Q: What does the study of a defect (r2SCAN, against HSE06's band edges) give for silver replacing magnesium in MgZnO2 (P3m1)?
A: The ΔEf of the defect at midgap under optimal growth conditions for its formation is 1.84 eV.

Task: estimate the the study of a defect (r2SCAN, against HSE06's band edges, with one trapped carrier's self-interaction removed) result for gallium on the germanium site in GaGeO3 (P-31m).
Answer: ΔEf of the defect at midgap under optimal growth conditions for its formation 1.29 eV

Task: estimate the the study of a defect (r2SCAN+rVV10, against HSE06's band edges) result for iron at an interstitial site in As2Te2Se (R-3m).
Answer: ΔEf of the defect at midgap under optimal growth conditions for its formation 1.60 eV and interstitial E_f at EF = Eg/2 (elemental chemical potential) 0.99 eV

Q: What does the study of a defect (r2SCAN+rVV10, against HSE06's band edges) give for chlorine at an interstitial site in SnGe3Te4 (R3m)?
A: The ΔEf of the defect at midgap under optimal growth conditions for its formation is 1.18 eV and the interstitial E_f at EF = Eg/2 (elemental chemical potential) is -0.42 eV.

Q: What does the study of a defect (r2SCAN, against HSE06's band edges) give for hydrogen at an interstitial site in Ga3AlP4 (I-42m)?
A: The ΔEf of the defect at midgap under optimal growth conditions for its formation is 2.19 eV.

Task: estimate the the study of a defect (r2SCAN, against HSE06's band edges, with one trapped carrier's self-interaction removed) result for interstitial Al in BaTi4O9 (Pmmn).
Answer: ΔEf of the defect at midgap under optimal growth conditions for its formation -2.98 eV and interstitial E_f at EF = Eg/2 (elemental chemical potential) -5.56 eV

Task: estimate the the study of a defect (r2SCAN, against HSE06's band edges) result for aluminum replacing silicon in Ag2CdSiTeS3 (Cm).
Answer: ΔEf of the defect at midgap under optimal growth conditions for its formation 0.17 eV

Q: What does the study of a defect (r2SCAN, against HSE06's band edges) give for nickel replacing germanium in Sr2GeO4 (Pna2_1)?
A: The ΔEf of the defect at midgap under optimal growth conditions for its formation is 0.47 eV.

Q: What does the study of a defect (r2SCAN, against HSE06's band edges) give for bismuth replacing selenium in Ag2CdSiSe2S2 (C2)?
A: The ΔEf of the defect at midgap under optimal growth conditions for its formation is 2.11 eV.

Task: estimate the the study of a defect (r2SCAN+rVV10, against HSE06's band edges, with one trapped carrier's self-interaction removed) result for hydrogen at an interstitial site in CsBSe3 (P2_1/c).
Answer: ΔEf of the defect at midgap under optimal growth conditions for its formation 1.21 eV

Task: estimate the the study of a defect (r2SCAN, against HSE06's band edges) result for cadmium replacing aluminum in Ga7AlAs8 (F-43m).
Answer: ΔEf of the defect at midgap under optimal growth conditions for its formation 0.35 eV and ΔHf of the defect at EF = E_VBM + Eg/2 on its energetically preferred site, in its most favorable growth limit 0.35 eV

Task: estimate the the study of a defect (r2SCAN, against HSE06's band edges) result for C on N's site in MgB9N (R-3m).
Answer: ΔEf of the defect at midgap under optimal growth conditions for its formation 0.22 eV